DFT results

[PBEsol] MgS3Sr2 [P-3m1, No. 164], neutral point defect Vac_Mg, 24 atoms per supercell (remark: doubtful: the moment doesn't fit the electron count, so bands are partly filled on this k-mesh): net spin moment of the cell = 0.994 μB, largest spin moment on one atom = 0.120 μB
[PBEsol] Al2AsGa2P3 [P1, No. 1], neutral point defect Ga_P (site 6 of 6), 32 atoms per supercell (remark: doubtful: the moment doesn't fit the electron count, so bands are partly filled on this k-mesh): net spin moment of the cell = 1.002 μB, largest spin moment on one atom = 0.167 μB
[r²SCAN+D3(BJ)] Hf2NbO8Ti [Cmmm, No. 65], neutral point defect Vac_O (next to 2 Hf and 1 Ti), 24 atoms per supercell: net spin moment of the cell = 2 μB, largest spin moment on one atom = 0.676 μB
[vdW-DF] I3Y2 [C2/m, No. 12], point defect Zr_Y (9-fold site), substituted fraction x = 1/12: net spin moment of the cell = 1 μB, largest spin moment on one atom = 0.853 μB
[EV93] BaF5Y [C2/c, No. 15], point defect Eu_Y, substituted fraction x = 1/4: net spin moment of the cell = 6.018 μB, largest spin moment on one atom = 5.906 μB
[PBEsol] alpha-CdCs2I4 [P21/m, No. 11], neutral point defect Vac_I (3-fold site), 28 atoms per supercell: net spin moment of the cell = 1 μB, largest spin moment on one atom = 0.283 μB
[LDA] hexagonal Ga2S3 [P61, No. 169], point defect Cd_Ga (site 2 of 2), substituted fraction x = 1/12: net spin moment of the cell = 1 μB, largest spin moment on one atom = 0.509 μB
[r2SCAN] tetragonal SrHfO3 [I4/mcm], Y substituting for Hf, 1 in 6: net spin moment of the cell = 1 μB